First-principles data

| Formula | Space group | System | Theory | Maximum local magnetic moment at a rigid opening of 0.25 Å [μB] | Maximum local magnetic moment at a rigid opening of 0.45 Å [μB] | Maximum local magnetic moment at a rigid opening of 0.59 Å [μB] | Maximum local magnetic moment at a rigid opening of 0.65 Å [μB] | Maximum local magnetic moment at a rigid opening of 0.9 Å [μB] | Maximum local magnetic moment at a rigid opening of 1.4 Å [μB] |
|---|---|---|---|---|---|---|---|---|---|
| Fe | Im-3m | cleavage through a sheet of Sn on Fe sites in the (100) plane, 3.22 Sn per nm² or 1 per 4 primitive cells of the plane, neutral cell, cut between atomic planes 1.39 Å apart | DFT (PBEsol) | 2.49 | 2.59 | 2.63 | 2.65 | 2.71 | 2.84 |